Calculated properties

Q: What does GGA-PBEsol give for AuCs (Pm$\bar{3}$m)?
A: The mean electron effective mass is 0.22 m_e.

Q: What does GGA-PBEsol give for Al$_4$As$_5$Ga (Cm) (-2% uniaxial strain along [001]) (remark: doubtful)?
A: The mean electron effective mass is 0.31 m_e.

Task: estimate the GGA-PBE result for Na3SbSeS3 (R3m) (-0.75% biaxial strain in the (0001) plane) (remark: doubtful).
Answer: mean electron effective mass 0.80 m_e

Task: estimate the DFT-LDA result for BaHgO$_2$ (R$\bar{3}$m) (+0.8% uniaxial strain along [1-100]).
Answer: mean electron effective mass 0.54 m_e

Task: estimate the PBEsol+U result for AlBa$_2$NbO$_6$ (P4/mmm) (remark: doubtful: the gap is so narrow that the bands may be inverted).
Answer: mean electron effective mass 0.39 m_e

Task: estimate the PBE+D3 result for Br$_6$Cs$_2$CuIn (I4/mmm).
Answer: mean electron effective mass 2.29 m_e

Q: What does r²SCAN give for Na2YAgBr6 (Fm-3m)?
A: The mean electron effective mass is 0.39 m_e.

Q: What does GGA-PBE give for CdMg$_6$Se$_8$Zn (C2/m)?
A: The mean electron effective mass is 0.23 m_e.

Q: What does r²SCAN give for zhangpeishanite (BaClF)?
A: The mean electron effective mass is 0.55 m_e.

Q: What does GGA-PBE give for Al$_5$GaN$_6$ (R3)?
A: The mean electron effective mass is 0.28 m_e.

Q: What does PW91 give for a two-dimensional (2D) nanosheet of Bi$_2$GeTe$_4$?
A: The mean electron effective mass is 0.11 m_e.

Q: What does GGA-PBEsol give for Cd$_2$S$_3$SeZn$_2$ (P3m1)?
A: The mean electron effective mass is 0.12 m_e.

Task: estimate the RPBE result for AlGa$_5$P$_6$ (Pm) (+3% biaxial strain in the (001) plane).
Answer: mean electron effective mass 0.20 m_e

Task: estimate the r²SCAN result for AgORb (I4/mmm) (on the lattice of CsAgO).
Answer: mean electron effective mass 0.59 m_e

Q: What does DFT-LDA give for BaSrZr2O6 (Pmm2) (+3% uniaxial strain along [001])?
A: The mean electron effective mass is 0.58 m_e.

Task: estimate the r²SCAN result for F$_2$O$_5$Pb$_3$Tl$_2$ (I4/mmm).
Answer: mean electron effective mass 0.32 m_e